PBEsol predicts that TiRuAl6 (space group P4/mmm, tetragonal) has a volume of 15 Å³/atom. PET-OMat-S (machine-learned potential) gives TaV2Si6 (space group C222, orthorhombic) a volume of 14 Å³/atom. PBEsol+D3(BJ) predicts that Hg2MgSeTe2 (space group Imm2, orthorhombic) (at 3 GPa) has a volume of 29 Å³/atom. PBEsol predicts that Ba2IrAgN (space group P4/mmm, tetragonal) has a volume of 24 Å³/atom. LDA predicts that PbSnZn2Te4 (space group C2/m) has a volume of 26 Å³/atom. optB88-vdW gives CaInSnH (space group P3m1, trigonal) a volume of 23 Å³/atom. r2SCAN+rVV10 predicts that Ca2PdNiZn (space group Imm2) (+3% biaxial strain in the (001) plane) has a volume of 20 Å³/atom. MS-B86bl gives Ba2ZrMnO6 (space group Fm-3m, cubic) (remark: not the ground state) a volume of 13 Å³/atom. r2SCAN gives Na2TlAsSe4 (space group I-42m, tetragonal) a volume of 29 Å³/atom. PET-OMat-S (machine-learned potential) predicts that Al4SnSiSe2 (space group I-4, tetragonal) has a volume of 26 Å³/atom. PBEsol+D3 predicts that BiSbAs2 (space group R3m, rhombohedral) has a volume of 26 Å³/atom. PBEsol predicts that Mg2Zn3CdSe2Te4 (space group C2) has a volume of 28 Å³/atom. PBEsol gives LaNiZnGe2 (space group I-4m2) a volume of 18 Å³/atom. HSE06 gives V4Pd (space group Fmmm) a volume of 13 Å³/atom. r2SCAN gives Cs4Ca2TeS3 (space group Cm, monoclinic) a volume of 41 Å³/atom. LDA gives In3AlP2As2 (space group P3m1, trigonal) (-3% uniaxial strain along [1-100]) a volume of 25 Å³/atom. r2SCAN gives PtCo3Si4 (space group R3) a volume of 11 Å³/atom. PET-MAD-S 1.6 (machine-learned potential) predicts that Be3Cd3SeTe5 (space group P3m1) has a volume of 28 Å³/atom. optPBE-vdW predicts that MgZn5S4Se2 (space group P3m1, trigonal) (-1% biaxial strain in the (0001) plane) has a volume of 22 Å³/atom. PBEsol predicts that Mg2ZnCdTe4 (space group Pm, monoclinic) (-1.2% biaxial strain in the (001) plane) has a volume of 32 Å³/atom. PET-MAD-S 1.6 (machine-learned potential) gives AgAuCaGeTe4 (space group I-4, tetragonal) a volume of 34 Å³/atom. PET-OMAD-S (machine-learned potential) predicts that Sc3AlO (space group Pm-3m) has a volume of 16 Å³/atom. r2SCAN gives MgZn3Ge4As8 (space group P1, triclinic) a volume of 23 Å³/atom. r2SCAN+D3(BJ) predicts that ordered AlP0.8Sb0.2 (space group Cm, monoclinic) has a volume of 22 Å³/atom.